When the gas-phase dissociation PMe2(NHMe) → PMe(NHMe) + CH3 is calculated with B2GP-PLYP-D3(BJ)//ωB97X-D3(BJ) (remark: not checked against measurements), the bond dissociation energy at 0 K is 2.83 eV.

When CH$_2$FCH$_2$ → C$_2$H$_3$F + H (gas phase) (parent molecule: 2-fluoroethyl radical) is calculated with ωB97M-V//ωB97X-D3(BJ) (remark: not checked against measurements), the bond dissociation energy at 0 K is 1.36 eV.

When the gas-phase dissociation MoCp2Br2 → MoCp2Br + Br is calculated with r2SCAN-D4//ωB97X-D3(BJ) (remark: not checked against measurements), the bond dissociation energy at 0 K is 2.43 eV.

When the gas-phase dissociation NHEt → C2H5 + NH (parent molecule: ethylaminyl radical) is calculated with PBE0-D3(BJ)//ωB97X-D3(BJ) (remark: not checked against measurements), the bond dissociation energy at 0 K is 3.34 eV.

When the gas-phase dissociation ZrCl(NMe2)2 → ZrCl(NMe2) + NMe2 is calculated with PBE0-D3(BJ)//ωB97X-D3(BJ) (remark: not checked against measurements; a ground state's spin is unsure), the bond dissociation energy at 0 K is 3.91 eV.

We ran ωB97M-V//ωB97X-D3(BJ) on the gas-phase dissociation MoCl(OEt) → MoCl + OEt (remark: not checked against measurements; a structure keeps a stray imaginary mode) and found that its bond dissociation energy at 0 K is 3.51 eV.

We ran r2SCAN-D4//ωB97X-D3(BJ) on the dissociation of gaseous SbO into Sb and O atoms (remark: not checked against measurements) and found that its bond dissociation energy at 0 K is 4.25 eV.

When the gas-phase dissociation AlCl(NH2) → Al(NH2) + Cl is calculated with B2GP-PLYP-D3(BJ)//ωB97X-D3(BJ) (remark: not checked against measurements), the bond dissociation energy at 0 K is 3.32 eV.

We ran PBE0-D3(BJ)//ωB97X-D3(BJ) on the TaF + OH dissociation channel of the isolated TaF(OH) molecule (remark: not checked against measurements; a ground state's spin is unsure) and found that its bond dissociation energy at 0 K is 5.59 eV.

When the gas-phase dissociation SnH2(OMe) → SnH(OMe) + H is calculated with CCSD(T)//ωB97X-D3(BJ) (remark: not checked against measurements), the bond dissociation energy at 0 K is 1.45 eV.

We ran r2SCAN-D4//ωB97X-D3(BJ) on the gas-phase dissociation Hf(NMe2)(OEt) → Hf(OEt) + NMe2 (remark: not checked against measurements) and found that its bond dissociation energy at 0 K is 3.59 eV.

We ran PBE0-D3(BJ)//ωB97X-D3(BJ) on CFClBrI → CFClBr + I (gas phase) (remark: not checked against measurements) and found that its bond dissociation energy at 0 K is 1.78 eV.

We ran PBE0-D3(BJ)//ωB97X-D3(BJ) on the gas-phase dissociation GeMeCl → GeCl + CH3 (remark: not checked against measurements) and found that its bond dissociation energy at 0 K is 2.66 eV.

We ran B2GP-PLYP-D3(BJ)//ωB97X-D3(BJ) on the gas-phase dissociation Ti(NH2)(NMe2) → Ti(NH2) + NMe2 (remark: not checked against measurements; a structure keeps a stray imaginary mode) and found that its bond dissociation energy at 0 K is 3.62 eV.

We ran B2GP-PLYP-D3(BJ)//ωB97X-D3(BJ) on the gas-phase dissociation HfEtCl2 → HfEtCl + Cl (remark: not checked against measurements; the spin-orbit correction may lower a closed shell slightly too much) and found that its bond dissociation energy at 0 K is 5.21 eV.

We ran r2SCAN-D4//ωB97X-D3(BJ) on the gas-phase dissociation Sb(NMe2)3 → Sb(NMe2)2 + NMe2 (remark: not checked against measurements) and found that its bond dissociation energy at 0 K is 2.07 eV.